Simulation summary

Q: What does G₀W₀@r²SCAN + r²SCAN relaxation energies give for Pt incorporated on the Zr sublattice in monoclinic ZrO2 (space group P2_1/c, no. 14) (remark: spin-orbit coupling matters here, and is left out; less sure for a partly filled d or f shell; the carriers may be the host's own; a charge may not be stable; the host's gap may be too narrow; not converged with the cell's size; not checked against measurements)?
A: The (2+/+) level relative to the valence band maximum is 0.27 eV.

Q: What does rev-vdW-DF2 give for H on Se's site in free-standing monolayer 1T-PtSe2 (remark: such values missed their lab check)?
A: The (+/0) level relative to the valence band maximum is 0.31 eV, the (+/0) level's depth below the conduction band minimum is 1.00 eV, the Fermi-level position of the +1/0 charge-state transition, with the vacuum level as zero is -5.56 eV, the (0/-) level relative to the valence band maximum is 1.24 eV, the (0/-) level's depth below the conduction band minimum is 0.07 eV and the Fermi-level position of the 0/-1 charge-state transition, with the vacuum level as zero is -4.62 eV.